Calculated properties

At the PBEsol (partly with r2SCAN force constants) + T-matrix and Boltzmann transport level, a Sr-for-Zn substitution in zincite (ZnO) (defect conc. 1E20/cm³, charge 0) (remark: the same calculation in r2SCAN missed its lab check; the longest shear waves are probably too slow) shows a mean phonon-defect scattering rate at 0.5 THz (mass perturbation only) of 0.0015 ns⁻¹ and a mean phonon-defect scattering rate at 1 THz (mass perturbation only) of 0.024 ns⁻¹. At the rev-vdW-DF2//r2SCAN+rVV10 level, AsH3 on hydroxylated bixbyite In2O3(111) with 3.4 bridging OH per nm² (molecular adsorption, coverage 0.56 nm⁻²) (remark: not checked against measurements) shows an energy of adsorption, negative when adsorption is favorable of -0.44 eV. According to r2SCAN, Sb at a Σ = 7 (321)[-111] symmetric tilt boundary in BCC Mo (solute on the Mo site 2.3 Å away from the interface plane, boundary area of 0.93 nm² per solute atom) (remark: this method missed its lab check) has a solute binding energy relative to a substitutional site in bulk Mo, negative if bound of -0.57 eV. According to r2SCAN+rVV10, Sr-doped wurtzite Zn0.67Mg0.33O with Sr on 16.7% of cation sites (cell and ions relaxed to zero stress, single Zn24Mg16Sr8O48 SQS cell) (remark: this method missed its lab check) has a high-frequency relative permittivity ε∞ perpendicular to c of 3.59 and an ε∞,∥ of 3.63. According to r2SCAN, oxygen vacancy near the a-Y2O3/a-SiO2 interface (3.0 Å from interface 1 in a-SiO2, coordinated by 2 Si) (remark: one site in one model; a nearby site is lower; a lower state of another sort isn't counted; includes a wider rearrangement of the stack; not converged with the cell's size; the same calculation in HSE06 missed its lab check) has a defect level (+2/0) above EV of a-Y2O3 of 1.21 eV. According to ωB97X-D3(BJ), gaseous Hf(OMe)3(OSiMe3)⁻ (doublet, anion of: trimethoxo(trimethylsiloxo)hafnium) (remark: the ion is at best metastable) has a zero-point energy of 6.474 eV. According to PBEsol, the band of the O-H stretch of hydrogen-bonded OH bonded to Si (one mode per cell) at the reacting site after the step O-SiMe3* + MoO2Cl2 → O-MoO2Cl* + SiMe3Cl (earlier: SiMe3(NMe2) binds at O-H and loses NMe2 as HNMe2) on α-cristobalite SiO2(101) surface with 4.9 single silanol groups per nm² (lateral cell size 1.6 nm²) (remark: not checked against measurements; the product may have lower forms; rough, from few k-points) has an IR intensity per cell summed over both in-plane directions of 1300 km/mol. At the harmonic transition-state theory on rev-vdW-DF2 level, the reaction Ni(CH2CHCH2)(Cp)* → Ni(cyclo[CCHCHCHCH])(CH2CHCH2)* + H* on Ni/Si-terminated NiSi(111) precovered with 2.6 Si per nm² (simulation cell of 1.16 nm² in the surface plane) (remark: this method missed its lab check on clean surfaces' barriers; may be too fast, as any rise to the separated fragments isn't counted) shows a lg(k_fwd/s⁻¹) at 200 °C of -0.5, a lg(k_fwd/s⁻¹) at 300 °C of 1.9, a lg(k_fwd/s⁻¹) at 400 °C of 3.5 and a log10 of the reaction probability per gas-surface collision at 300 °C of -0.5.